Computed values

## amorphous InGaZnO4, O vacancy (charge +1)
HSE06 on r²SCAN geometries results
remark: not checked against measurements; a learned potential made the glass; such forms are almost never the stable ones; most sites may ionize in a larger cell; some sites ionize in HSE06
site-averaged root-mean-square width of the overall ESR hyperfine envelope from In, Ga and H nuclei (53 sites): 196.5 mT
σ of the entire EPR pattern (In, Ga and H hfs), min of 53 sites: 7.0 mT
highest root-mean-square width of the overall ESR hyperfine envelope from In, Ga and H nuclei among 53 sites: 538.2 mT
site-to-site scatter (1σ, 53 sites) in the standard deviation of the entire EPR pattern arising from In, Ga and H hyperfine interactions: 153.1 mT